At the HSE06 level, a tetragonal Mn1 O4 Ti1(100) slab in #119 (thickness t = 7.4 Å) shows an electron affinity χ of 5.8 eV.
At the PBEsol level, an orthorhombic ordered Cd₀.₇₅Hg₀.₂₅Se(010) slab in #31 (thickness t = 14.9 Å) shows an electron affinity χ of 4.9 eV.
At the rVV10 level, a two-dimensional crystal of monoclinic S4 Sn1 Zr1 in #8 (2 layers thick) shows an electron affinity χ of 6.5 eV.
According to HSE06, a neutral In vacancy in a sheet of InNbO3 (30-atom cell) has an electron affinity χ of 4.4 eV.
According to HSEsol, the (010) surface of WTiO4 in P21212 (9.9 Å film) has an electron affinity χ of 4.4 eV.
At the HSE03 level, the (010) surface of Tl2ZrSe3 in P21/m (6.0 Å film) shows an electron affinity χ of 3.7 eV.
According to optB86b-vdW, a two-dimensional crystal of tetragonal At1 N1 Th1 in #129 (2 layers thick) has an electron affinity χ of 3.1 eV.
At the r2SCAN+SOC level, a rhombohedral ordered Ga₁.₅Al₀.₅NP(112̄0) slab in #160 (thickness t = 8.8 Å) shows an electron affinity χ of 4.5 eV.
According to HSE06, a rhombohedral Cl4 Cu1 Li3(112̄0) slab in #160 (thickness t = 7.6 Å) has an electron affinity χ of 2.0 eV.
According to HSEsol, a tetragonal Cd2 Se1 Te2 Zn1(100) slab in #119 (thickness t = 4.4 Å) has an electron affinity χ of 3.3 eV.
At the r2SCAN level, the (100) surface of EuI2 in Pnma (12.1 Å film) shows an electron affinity χ of 2.7 eV.
At the PBEsol level, a tetragonal Hg1 Na2 Se2(100) slab in #139 (thickness t = 10.6 Å) shows an electron affinity χ of 3.6 eV.